ZrTi4N5 [R-3m]
functional: DFT-PBE
E_f: -1.68 eV/atom

Ba2GeH4 [Fmm2]
functional: DFT-HSE06
E_f: -0.45 eV/atom

CeRe4P2 [Cmmm]
functional: DFT-PBE
E_f: -0.60 eV/atom

Rb3K2Mn3F12 [P2]
functional: r²SCAN+U
E_f: -3.01 eV/atom

NaCdBi [P-62m, #189]
functional: DFT-r2SCAN
E_f: -0.31 eV/atom

LaOs4B4 [F-43m]
functional: DFT-PBE
E_f: -0.01 eV/atom

LiFe3O5 [Cc, #9]
functional: DFT-PBE
E_f: -1.43 eV/atom

chromium oxybromide (CrOBr) [Pmmn, #59]
functional: DFT-PBE
E_f: -1.40 eV/atom